Simulation summary

MoC (P-6m2), Cu migration by the vacancy mechanism, on Mo's site, paired with a vacancy of Mo
functional: r2SCAN
remark: not checked against measurements
solute-vacancy binding energy (positive if they attract): 0.55 eV

divanadium nitride (P3̄1m), vacancy-mediated W diffusion, substituting for V, as a complex with a vacant V site
functional: r2SCAN
remark: not checked against measurements
solute-vacancy binding energy (positive if they attract): 0.29 eV